Simulation summary

r2SCAN meta-GGA gives Ga₂Y₃SiGe (space group Cm) a theoretical density of 5.500 g/cm3, a ⟨dNN⟩ of 2.687 Å, a lattice parameter a of 10.66 Å, a cell parameter along the b axis of 4.235 Å, a lattice constant c of 7.385 Å and a lattice angle β of the conventional cell of 113.3 deg.